- TlNaS (P3m1, trigonal): mBJ direction-averaged hole mass mh (harmonic mean) 1.048 m₀
- NaRb₅SOTe (P4mm, tetragonal): HISS (remark: doubtful) direction-averaged hole mass mh (harmonic mean) 2.286 m₀
- Li7O2Cl3 (I4/mmm): DFT (PBEsol) (remark: doubtful) direction-averaged hole mass mh (harmonic mean) 1.570 m₀
- BiAuOSe (P4/nmm, tetragonal): TASK direction-averaged hole mass mh (harmonic mean) 0.374 m₀
- ZnCdMgSe₃ (Imm2, orthorhombic): r2SCAN meta-GGA direction-averaged hole mass mh (harmonic mean) 0.394 m₀
- CaLu2O4 (Cmcm): DFT (PBEsol) direction-averaged hole mass mh (harmonic mean) 1.302 m₀, G_Hill 66.70 GPa, aggregate Young's modulus Y (VRH) 172.6 GPa, ν (Hill average) 0.293, polycrystalline longitudinal sound velocity 5.276 km/s
- Zn₅CaS₄Te₂ (P3m1, trigonal): r2SCAN meta-GGA direction-averaged hole mass mh (harmonic mean) 0.614 m₀
- SbNS (P21/c): HLE17 direction-averaged hole mass mh (harmonic mean) 0.927 m₀
- VNO (I4₁md, tetragonal): MS0 direction-averaged hole mass mh (harmonic mean) 0.359 m₀
- LuSi₂TaO₈ (I4̄, tetragonal): r2SCAN+rVV10 direction-averaged hole mass mh (harmonic mean) 1.593 m₀
- Ga₂SSe₂ (I4₁md, tetragonal): r2SCAN+D4 direction-averaged hole mass mh (harmonic mean) 0.450 m₀
- ZnSiSe₃ (R3̄, rhombohedral): rVV10 direction-averaged hole mass mh (harmonic mean) 0.340 m₀, G_Hill 16.71 GPa, aggregate Young's modulus Y (VRH) 44.33 GPa, C11 132.1 GPa, C12 52.70 GPa, C13 13.68 GPa
- GaAgZnSe₂S (P1, triclinic): r2SCAN meta-GGA (remark: doubtful) direction-averaged hole mass mh (harmonic mean) 1.002 m₀
- TaMg₂N₃ (C2/m, monoclinic): DFT (PBEsol) direction-averaged hole mass mh (harmonic mean) 0.503 m₀, G_Hill 142.8 GPa, aggregate Young's modulus Y (VRH) 343.9 GPa, E − E(C2/c) -28.74 meV/atom, ν (Hill average) 0.204
- InAlBa₂O₅ (Fmm2, orthorhombic): PBEsol+D3 direction-averaged hole mass mh (harmonic mean) 2.323 m₀
- CaCdZn2S4 (Amm2): DFT (PBEsol) direction-averaged hole mass mh (harmonic mean) 0.445 m₀, G_Hill 11.64 GPa, aggregate Young's modulus Y (VRH) 32.82 GPa, ν (Hill average) 0.410, polycrystalline longitudinal sound velocity 4.532 km/s
- B₅P₂AsSb₂ (C2, monoclinic): r2SCAN meta-GGA direction-averaged hole mass mh (harmonic mean) 0.258 m₀
- PbRbSbBr₅Cl (P1, triclinic): revTPSS (remark: doubtful) direction-averaged hole mass mh (harmonic mean) 5.072 m₀
- ZrZn₂O₄ (Imma, orthorhombic): DFT (PBEsol) direction-averaged hole mass mh (harmonic mean) 1.399 m₀, G_Hill 55.69 GPa, aggregate Young's modulus Y (VRH) 149.2 GPa, ν (Hill average) 0.340, polycrystalline longitudinal sound velocity 6.318 km/s
- ordered Cd₀.₅Zn₀.₅Se₀.₇₅Te₀.₂₅ (C2, monoclinic): DFT (PBEsol) direction-averaged hole mass mh (harmonic mean) 0.165 m₀, G_Hill 20.29 GPa, aggregate Young's modulus Y (VRH) 54.15 GPa, ν (Hill average) 0.335, polycrystalline longitudinal sound velocity 3.797 km/s
- Be2AgGaSe4 (I-42m): v2-sregTM direction-averaged hole mass mh (harmonic mean) 0.385 m₀
- Cd6SSe4Te (P3m1): r2SCAN meta-GGA direction-averaged hole mass mh (harmonic mean) 0.313 m₀
- Sr3PCl3 (Pm-3m): PBEsol+D3(BJ)+SOC direction-averaged hole mass mh (harmonic mean) 0.418 m₀
- Cd₆S₅Se (C222, orthorhombic): DFT (PBEsol) direction-averaged hole mass mh (harmonic mean) 0.247 m₀, G_Hill 17.20 GPa, aggregate Young's modulus Y (VRH) 47.09 GPa, ν (Hill average) 0.368, polycrystalline longitudinal sound velocity 4.061 km/s